{"compound": "gallium zinc oxide (amorphous, 2 Ga per 1 Zn)", "system": "Ga atom (bonded to 4 O; to 5 O without the defect; 2.49 Å from the defect) at an O vacancy holding one H (charge +1; as H on metal; the missing O was bonded to 2 Ga and 1 Zn; nearest metals Ga at 1.9 Å, Zn at 2.0 Å, Ga at 2.5 Å, Ga at 2.5 Å and Zn at 3.5 Å)", "method": "r2SCAN", "remark": "such values missed their lab check; a learned potential made the glass; includes a lasting rearrangement of the glass", "quadrupole coupling C_Q of ⁷¹Ga [MHz]": -19.5, "field-gradient asymmetry η": 0.62}
{"compound": "indium gallium oxide (amorphous, 1 In per 5 Ga)", "system": "Ga atom (bonded to 5 O; 3.06 Å from the defect) at interstitial H (charge +1; as a hydroxyl; nearest metals Ga at 2.5 Å, In at 2.6 Å, Ga at 2.6 Å, Ga at 2.7 Å and In at 2.8 Å)", "method": "LAK on r2SCAN geometries", "remark": "such values missed their lab check; a learned potential made the glass", "quadrupole coupling C_Q of ⁷¹Ga [MHz]": 21.5}
{"compound": "a-Ga2O3", "system": "Ga atom (bonded to 4 O at 1.82 to 1.90 Å) (the lower in coupling of 2 such), pristine structure from quench run 8", "method": "LAK on r2SCAN geometries", "remark": "such values missed their lab check; a learned potential made the glass; the sign means little, as η is near 1", "quadrupole coupling C_Q of ⁷¹Ga [MHz]": -16.4}
{"compound": "indium gallium oxide (amorphous, 1 In per 1 Ga)", "system": "Ga atom (neighbours O at 1.84, 2.00, 2.00 and 2.05 Å; H at 1.64 Å; nearest metal In at 3.29 Å; 1.64 Å from the defect) at an O vacancy with one H 3.3 Å away (charge -1; as H on metal; the missing O was bonded to 1 In and 2 Ga; the metals nearest to the vacant site are In at 1.5 Å, Ga at 1.7 Å, Ga at 2.7 Å, Ga at 3.5 Å and In at 3.7 Å)", "method": "r2SCAN", "remark": "such values missed their lab check; a learned potential made the glass; metals trap two of the electrons, and in HSE06 such forms are almost never as stable as charge +1", "quadrupole coupling C_Q of ⁷¹Ga [MHz]": 13.3, "field-gradient asymmetry η": 0.75}
{"compound": "amorphous In-Ga oxide (In:Ga = 1:2)", "system": "Ga atom (bonded to 4 O; 2.62 Å from the defect) at an O vacancy holding one H (charge +1; as H on metal; the missing O was bonded to 3 Ga; nearest metals Ga at 1.9 Å, Ga at 1.9 Å, Ga at 2.6 Å, In at 3.2 Å and Ga at 3.3 Å)", "method": "r2SCAN", "remark": "such values missed their lab check; a learned potential made the glass", "quadrupole coupling C_Q of ⁷¹Ga [MHz]": 13.7, "field-gradient asymmetry η": 0.31}
{"compound": "a-InGaZnO (In:Ga:Zn = 2:3:1)", "system": "Ga atom (bonded to 4 O at 1.84 to 1.95 Å), pristine structure from quench run 6", "method": "LAK on r2SCAN geometries", "remark": "such values missed their lab check; a learned potential made the glass", "quadrupole coupling C_Q of ⁷¹Ga [MHz]": 17.4}
{"compound": "gallium zinc oxide (amorphous, 5 Ga per 1 Zn)", "system": "Ga atom (with a share of the trapped electrons; neighbours O at 1.89, 1.94 and 1.95 Å; nearest metal Ga at 2.49 Å; 2.39 Å from the defect) at interstitial H (charge -1; as a hydroxyl; nearest metals Ga at 2.4 Å, Ga at 2.5 Å, Ga at 2.6 Å, Ga at 2.6 Å and Ga at 2.9 Å)", "method": "HSE06 on r2SCAN geometries", "remark": "such values missed their lab check; a learned potential made the glass; metals trap two of the electrons; includes a lasting rearrangement of the glass", "quadrupole coupling C_Q of ⁷¹Ga [MHz]": -29.5, "field-gradient asymmetry η": 0.24}
{"compound": "indium gallium oxide (amorphous, 3 In per 1 Ga)", "system": "Ga atom (bonded to 6 O at 1.90 to 2.16 Å), pristine structure from quench run 6", "method": "LAK on r2SCAN geometries", "remark": "such values missed their lab check; a learned potential made the glass", "quadrupole coupling C_Q of ⁷¹Ga [MHz]": 12.7}